Computed values

1. MnZn2Te3 (Cm, #8), +0.8% uniaxial strain along [100]: GGA-PBE net magnetic moment μ 0.00 μB/atom
2. In2Al2GaP5 (C2), on the lattice of In2Al2GaAs5: HSE06@PBE theoretical direct gap E_g,dir 1.795 eV
3. CrPS4, sheet: r²SCAN+rVV10 (remark: doubtful: it includes the strain energy of another functional's geometry) E_form -0.63 eV/atom
4. Sr4HgSnS6 (P-3m1, #164): GGA-PBE harmonic average of the effective mass of holes over crystal directions 2.021 m_e
5. CSi2 (P3m1, #156): GGA-PBEsol density of states within about 0.4 eV of the Fermi energy 0.251 states/eV per atom
6. ordered Hg0.5Zn0.5Se (P6_3mc, #186): PET-MAD-S 1.6 (machine-learned potential) single-crystal elastic constant C44 17.78 GPa, Poisson's ratio from the Hill-averaged bulk and shear moduli 0.334, polycrystalline longitudinal sound velocity 3.400 km s⁻¹, transverse wave speed c_T in a polycrystalline solid 1.696 km s⁻¹, elastic Debye temperature θ_D 191.0 K
7. HfWTi2O8 (Pmm2, #25), +0.75% biaxial strain in the (001) plane: DFT-LDA density of states within about 0.4 eV of the Fermi energy 0.143 states/eV per atom
8. Cd5HgSe6 (P3m1, #156): HSE06+D3(BJ)-ATM theoretical direct gap E_g,dir 1.107 eV
9. Al2Co (P-3m1, #164): GGA-PBE density of states within about 0.2 eV of the Fermi energy 0.395 states/eV per atom, ⟨v_F⟩ 5.427 10⁵ m/s
10. BaLiAgGeSe4 (I-4, #82): r²SCAN (remark: doubtful) relative permittivity ε_r (electronic contribution, averaged over directions) 5.953, orientationally averaged refractive index in the long-wavelength limit 2.440
11. NbMo7N8 (P3m1, #156), -2% uniaxial strain along [0001]: SevenNet-l3i5 (machine-learned potential) mean atomic volume 10.4 Å³/atom
12. AlBNAs (P-6m2): DFT-LDA harmonic average of the effective mass of holes over crystal directions 0.149 m_e
13. AsTe (Fm-3m, #225), -1% biaxial strain in the (111) plane: GGA-PBEsol (remark: doubtful) density of states within about 0.2 eV of the Fermi energy 0.534 states/eV per atom, ⟨v_F⟩ 14.79 10⁵ m/s
14. Ga5AlP6 (Pm, #6), +3% biaxial strain in the (001) plane: RPBE conduction-band effective mass 0.20 m_e
15. In3Sb2As (I-4m2, #119): PET-OMAD-S (machine-learned potential) E_form -0.10 eV/atom
16. ordered AgCl0.5Br0.5 (Amm2, #38): DFT-LDA theoretical bandgap energy 0.15 eV
17. GaAlS3 (Cm, #8): GGA-PBEsol mean atomic volume 18.8 Å³/atom
18. pyrite-type MgTe2, +3% biaxial strain in the (111) plane: PBE+D3 (remark: doubtful) harmonic average of the effective mass of holes over crystal directions 0.526 m_e
19. VSe2, 2D form: DFT-LDA (remark: doubtful) density of states within about 0.2 eV of the Fermi energy 0.782 states/eV per atom, largest single-site spin moment (m_max) 0.261 μ_B
20. B2 NiAl (Pm-3m): r²SCAN density of states within about 0.2 eV of the Fermi energy 0.396 states/eV per atom, ⟨v_F⟩ 7.628 10⁵ m/s
21. Li9Sn4 (P63/mmc), +0.8% biaxial strain in the (0001) plane: PET-MAD-S 1.6 (machine-learned potential) mean atomic volume 19.2 Å³/atom
22. SnSb (F-43m): SevenNet-0 (machine-learned potential) E_form 0.01 eV/atom
23. Co3InO6 (R3): DFT-LDA harmonic average of the effective mass of holes over crystal directions 3.804 m_e
24. Cr2HfO5 (C2/c, #15): PBE+U largest single-site spin moment (m_max) 2.960 μ_B